La3ScO (lanthanum scandium oxide) [Pm-3m] was studied in r2SCAN+rVV10, where its formation energy equals -1.25 eV/atom. Within Boltzmann equation in r2SCAN, Ag2CrO2 (silver chromium oxide) [P-3m1] (remark: without scattering by electrons or spins; metallic, and in good metals electrons carry most of the heat; the lattice part leaves out scattering by electrons, so may be too high) is found to have a ratio of the best direction's lattice thermal conductivity to the worst's at 300 K by the Boltzmann equation in r2SCAN of 4.94, a lattice thermal conductivity in its worst direction at 300 K by the Boltzmann equation in r2SCAN of 3.80 W/(m K) and a mean lattice thermal conductivity in r2SCAN at 300 K of 13.76 W/(m K). The (010) surface of Tb2Co3Ge5 (terbium cobalt germanide) [Ibam] was studied in r2SCAN, where its surface energy equals 1.21 J/m2. Within r2SCAN+U, monoclinic magnesium wolframate is found to have a lattice thermal conductivity along a at 300 K by the Boltzmann equation in r2SCAN+U of 7.21 W/(m K), a lattice thermal conductivity along b at 300 K by the Boltzmann equation in r2SCAN+U of 5.56 W/(m K), a lattice thermal conductivity along c at 300 K by the Boltzmann equation in r2SCAN+U of 10.46 W/(m K), a lattice thermal conductivity in its best direction at 300 K by the Boltzmann equation in r2SCAN+U of 10.55 W/(m K), a free path beyond which half of the heat is carried at 300 K by the Boltzmann equation in r2SCAN+U of 31.5 nm and a mean lattice thermal conductivity with one isotope of each element at 300 K by the Boltzmann equation in r2SCAN+U of 7.82 W/(m K). the (100) G-phase Zr6Co16Ge7 surface was studied in r2SCAN, where its surface energy equals 2.02 J/m2. Within r2SCAN, the (01-13) surface of AcHf2N3 (actinium hafnium nitride) [P-3m1] is found to have a work function of 2.27 eV. Sc3MoO6 (scandium molybdenum oxide) [R-3] was studied in Boltzmann equation in r2SCAN+U (remark: without scattering by spins), where its ratio of the best direction's lattice thermal conductivity to the worst's at 300 K by the Boltzmann equation in r2SCAN+U equals 1.05, its lattice thermal conductivity in its worst direction at 300 K by the Boltzmann equation in r2SCAN+U equals 12.31 W/(m K), its mean lattice thermal conductivity at 300 K by the Boltzmann equation in r2SCAN+U equals 12.51 W/(m K) and its mean lattice thermal conductivity in r2SCAN+U at 300 K in grains of 20 nm equals 4.38 W/(m K). Within Meep, on r2SCAN, DyNi4As2 (dysprosium nickel arsenide) [P4_2/mnm] is found to have a contrast of the mask's dense lines of 97.3 % and a mask's difference in best focus between two pitches of 5.5 nm.